Simulation summary

Ag5Se2S in Imm2
functional: r²SCAN
E_form: -0.1 eV/atom

La2MgPd3Sn4 in No. 115
functional: r²SCAN
reflectance (λ = 450 nm): 43 %
reflectance (λ = 550 nm): 48 %
reflectance (λ = 633 nm): 52 %
reflectance (λ = 650 nm): 52 %